Calculated properties

We ran SevenNet-l3i5 (machine-learned potential) on orthorhombic MgB₂O₄ in Cccm and found that its lowest Γ-point phonon frequency excluding acoustic modes (imaginary reported as negative) is -35.39 cm^-1.
When NaLi3Sr2Te4 in Cm is calculated with DFT (PBEsol), the lowest Γ-point phonon frequency excluding acoustic modes (imaginary reported as negative) is 49.05 cm^-1, the ε_∞ (isotropic average) is 5.472 and the polarization-averaged long-wavelength refractive index is 2.339.
We ran DFT (PBEsol) on ZrTiGe2O8 in Immm (at 5 GPa) and found that its lowest Γ-point phonon frequency excluding acoustic modes (imaginary reported as negative) is 35.11 cm^-1.
We ran DFT-LDA on tetragonal ordered In₀.₅Al₀.₅Pb in P4/mmm and found that its lowest Γ-point phonon frequency excluding acoustic modes (imaginary reported as negative) is 39.92 cm^-1.
When rhombohedral CsTlO₂ in R3̄m is calculated with SevenNet-0 (machine-learned potential), the lowest Γ-point phonon frequency excluding acoustic modes (imaginary reported as negative) is 49.47 cm^-1.
We ran DFT (PBEsol) on tetragonal Al₆PAs₅ in P4̄m2 and found that its lowest Γ-point phonon frequency excluding acoustic modes (imaginary reported as negative) is 64.22 cm^-1, its ε_∞ (isotropic average) is 9.334, its κ_l,avg (300 K) is 42.69 W m-1 K-1, its lattice thermal conductivity perpendicular to the c axis at 300 K is 48.02 W m-1 K-1, its lattice thermal conductivity κ_L along c at 300 K is 32.02 W m-1 K-1 and its mean phonon thermal conductivity κ_ph at 300 K, excluding phonon-isotope scattering is 42.69 W m-1 K-1.
When MgYScAu2 in I-4m2 is calculated with r2SCAN meta-GGA, the lowest Γ-point phonon frequency excluding acoustic modes (imaginary reported as negative) is 68.00 cm^-1.
When AlPdAu6 in I4/mmm is calculated with r2SCAN meta-GGA, the lowest Γ-point phonon frequency excluding acoustic modes (imaginary reported as negative) is 47.12 cm^-1.